amorphous SiO2 (low density), reaction Si-O + NH3 → Si-NH2 + H-O of one molecule with one Si-O bond, for one representative 1.61 Å Si–O bond, attacked Si coordinated by 4 O, leaving O by 2 Si, Si–O–Si angle 146°; rev-vdW-DF2 on r2SCAN+rVV10 geometries (remark: barely checked against measurements; the glass is a bond-switching model; probably about 0.2 eV too low, to judge by coupled cluster on molecules; the starting state may be no true minimum); transition-state energy above the molecule's lowest state beside the bond: 1.97 eV
Si(100)-(2×1):Br with one Br on each dimer atom, etch step (*Si)2SiBr2 + HBr(g) → (*Si)SiBr3 + *SiH (HBr breaking the Si-Si back bond; once the site has reacted with 1 Br2), surface unit cell of 1.18 nm²; RPBE//r2SCAN+rVV10 (remark: r2SCAN+rVV10 missed its lab check on barriers; a higher saddle may lie on the way; a lower path may exist; includes the strain of a crowded layer; one ligand starts as a bridge to another atom; other bonds change too; the saddle covers only a later part of the step); intrinsic barrier from the adsorbed state: 3.12 eV; TS energy relative to separated reactants: 3.20 eV; effective barrier, defined as the largest rise from any state to a later state: 3.20 eV